Crystal, Symmetry, System, Theory, Remark, Result
TiSi2 (titanium silicide), "Cmcm, orthorhombic", "solute Sc atoms, chemical potentials bounded by the elemental phases or spontaneous vacancy formation, competing compounds not considered", r²SCAN, this method missed its lab check; this route is in doubt, "activation energy for Ti-vacancy-mediated diffusion at equilibrium under Ti-rich conditions, referenced to the most stable site 7.96 eV; Q (V_Ti mechanism, equilibrium, Si-rich, from the most stable site) 6.51 eV"
amorphous Ga-Zn oxide (Ga:Zn = 1:1), -, "O atom (bonded to 1 Ga and 2 Zn; to 1 Ga and 3 Zn without the defect; 2.77 Å from the defect) at an O vacancy holding one H (charge +1; as H on metal; the missing O was bonded to 1 Ga and 3 Zn; nearest metals Zn at 1.7 Å, Zn at 2.0 Å, Ga at 2.1 Å, Zn at 2.9 Å and Ga at 3.4 Å)", LAK on r²SCAN geometries, such values missed their lab check; a learned potential made the glass, ¹⁷O quadrupole coupling constant (C_Q) 2.85 MHz
HfO2 (hafnium oxide), "Pca21, orthorhombic", "complex of the oxygen vacancy and carbon on the oxygen site, charge +3, spin 1/2, on the O site with 3 Hf at a mean 2.10 Å and the O site with 4 Hf at a mean 2.18 Å, about C1 symmetry, nucleus: Hf with 5 O at 2.05 to 2.13 Å and 1 C at 2.20 Å, 2.2 Å from the atom with the most spin", r²SCAN on HSE06 geometries, the electron may be partly the host's own, Voronoi spin population of the atom 0.056 electrons
α-cristobalite SiO2(101) with 4.9 single silanols per nm², -, "gain peak (mostly the symmetric C-H stretch of CH3 bonded to O) in the infrared difference spectrum (after less before, reacting groups only, field normal to the surface, 20 cm-1 line width) of the step O-Hf(OMe)3* + H2O → O-Hf(OH)(OMe)2* + MeOH (earlier: Hf(OMe)4 monomer binds at O-H and loses OMe as MeOH), 1.6 nm² cell", r²SCAN+rVV10, such values missed their lab check in r2SCAN+rVV10; the product may have lower forms, harmonic frequency ω 2973 cm^-1
"hydroxylated α-Al2O3(0001), with 15.3 bridging OH per nm²", -, "band of the O-H stretch of hydrogen-bonded OH bonded to two Al (the higher in wavenumber of 2 such; one mode per cell) at the reacting site before the step O-SiMe3* + AlMe3 → O-AlMe2* + SiMe4 (earlier: SiMe3(NMe2) binds at O-H and loses NMe2 as HNMe2), 1.4 nm² cell", GGA-PBEsol, such values missed their lab check in r2SCAN+rVV10, harmonic frequency ω 3674 cm^-1
reaction Ni(Me-amd)2* → Ni(Me-amd)* + Me-amd* on Ni/Si-terminated NiSi(111) precovered with 5.2 Cl per nm², -, "1.54 nm² cell, Me-amd: N,N'-dimethylacetamidinate", harmonic transition-state theory on r²SCAN+rVV10//rev-vdW-DF2, "the same calculation in rev-vdW-DF2 missed its lab check on clean surfaces' barriers; the saddle has no imaginary mode on a rigid slab; the surface itself rearranges; the layer rearranges into a higher form than its reference, and a lower one may exist; the search may have missed a lower arrangement of the layer; may be too fast, as any rise to the separated fragments isn't counted", "log10 of the reactive sticking probability at 300 °C, assuming no blocking by the layer 0.0"
the gas-phase ligand exchange SiF4 + BCl3 → SiClF3 + BCl2F, -, -, transition-state theory with Eckart tunneling on CCSD(T)//ωB97X-D3(BJ), not checked against measurements, "log10 k at 100 °C (high-pressure limit, k in cm³ molecule⁻¹ s⁻¹) -32.2; log10 k at 200 °C (high-pressure limit, k in cm³ molecule⁻¹ s⁻¹) -28.3; log10 k at 300 °C (high-pressure limit, k in cm³ molecule⁻¹ s⁻¹) -25.8; log10 k at 400 °C (high-pressure limit, k in cm³ molecule⁻¹ s⁻¹) -24.0"
RhAl, Pm-3m, "S trapped at a vacancy of Rh, S next to 8 Al and 5 Rh", r²SCAN, -, "lowest of the three local vibrational mode energies of S (host atoms fixed) 21 meV; S LVM energy (middle of 3 modes, fixed host) 21 meV; ħω_max of the three S modes (fixed host) 22 meV"